Computed values

crystal  symmetry  case  method  remark  magnetic moment [μB per atom]  measured
RuCoPbO6  P312  -  HSE06  -  0.33  -
Mn2SnSe4  P2/m  -  PBEsol  doubtful: it relaxed to a cell whose proportions differ from the given one's by over 8%  0.00  -
PbMoF6  R-3  -  optB88-vdW  -  0.25  -
TiNbMoCo  F-43m  -  BEEF-vdW  -  0.08  -
Cs2NaMoF6  Fm-3m  -  PBEsol  -  0.30  -
FeC2N2S2  C2/m  -  HSE06  not the ground state  0.57  -
YMoO3  Pnma  +1.2% strain applied along the [001] axis  HSE06  not the ground state  0.60  -
Ni2SiO4  Fd-3m  -  TASK  -  0.57  -
VF4 (vanadium tetrafluoride)  P21/c  -  r²SCAN+rVV10  -  0.20  -
Heusler TiCo2Ga  -  -  WC  -  0.24  saturation moment per atom 0.2 μB (L2_1)
tetragonal diiron boride  -  pressurized to 4 GPa  LDA  -  1.30  Fe2B (I4/mcm) at ambient pressure: saturation moment per atom 1.27 μB (extrapolated to 0 K)
TiReSeTe3  P3m1  -  r2SCAN  doubtful  0.07  -
Ni2PdIn  P4/mmm  at the lattice parameters of Ni2AuIn  HSE06  -  0.42  -
MnTiF6  Fm-3m  +1% uniaxial strain along [111]  HSE06  -  0.62  -
LaCrO3 (lanthanum chromite)  R-3c  -  PBEsol  not the ground state  0.60  -
TaNiCo4  F-43m  -  optB88-vdW  -  0.63  -
ilmenite-type sodium manganese trichloride  -  +3% (11-20) biaxial strain, out-of-plane dimension fixed  PBEsol  -  1.00  -
FePtNi  I4mm  -  HSE06  doubtful: it relaxed to a cell whose proportions differ from the given one's by over 8%  1.56  -
TiPt2Se4Te2  P-3m1  -1% strain applied along the [11-20] axis  HSE06+D3(BJ)  -  0.03  -
Ni10SnGe  C2/m  -  vdW-DF-C09  -  0.13  -
Sc3CoNi2  P4/mmm  -  rev-vdW-DF2  -  0.04  -
W2V2SSe7  P3m1  at the lattice parameters of W2Mo2SSe7  r²SCAN+rVV10  -  0.16  -
V4ZrS5Se5  P3m1  -  r²SCAN+D3(BJ)  -  0.28  -
CuCrO2 (cuprous chromite)  Cmcm  pressurized to 1.5 GPa  HSE06  -  0.00  -